Calculated properties

With r2SCAN on HSE06 geometries, we obtain for the S-F pair (S_O–F_i) in monoclinic HfO2 (P21/c) (0 charge state, spin-1/2, at the O site with 3 Hf neighbors at an average distance of 2.08 Å, near-C1 symmetry) (remark: this charge is never the stable one) a N↑ − N↓ summed over all F atoms of 0.02 electrons, a N↑ − N↓ summed over all Hf atoms of 0.04 electrons, a N↑ − N↓ summed over all O atoms of 0.45 electrons and a N↑ − N↓ summed over all S atoms of 0.50 electrons.